## InGaZnO4 (amorphous, low density, 5.53 g/cm³), Ga atom (neighbours O at 1.84, 1.87 and 1.87 Å; H at 1.56 Å; nearest metal Zn at 3.14 Å; 1.56 Å from the defect) at an O vacancy holding one H (charge -1; as H on metal; the missing O was bonded to 1 In and 2 Ga; nearest metals Ga at 1.6 Å, In at 2.3 Å, Ga at 2.6 Å, Zn at 3.5 Å and Ga at 3.5 Å)
LAK ΔSCF on r2SCAN geometries results
remark: not checked against measurements; a learned potential made the glass; metals trap two of the electrons, and in HSE06 such forms are almost never as stable as charge +1; includes a lasting rearrangement of the glass; without the cell's charged background, about 0.2 eV higher per unit of positive charge
core-level Ga 2p binding-energy shift (relative to its element's mean in the defect-free film): 0.08 eV

## amorphous SiO2 with 4.1 OH/nm², reaction O-[C3H9Si]* + RuCp2 → O-Ru(C5H5)* + [C3H9Si]C5H5 (RuCp2 = bis(cyclopentadienyl)ruthenium) at a full inhibitor layer of (dimethylamino)trimethylsilane (bound by SiMe3(NMe2) + H* → SiC3H9* + C2H7N; 2.8 per nm²), in-plane cell area 1.45 nm²
ωB97M-V//r2SCAN+rVV10 results
remark: not checked against measurements; a higher saddle may lie on the way; one patch of a glass that a learned potential made; the slab has a lower form
transition-state energy (relative to the separated reactants): 3.60 eV
activation barrier (from the adsorbed state): 4.24 eV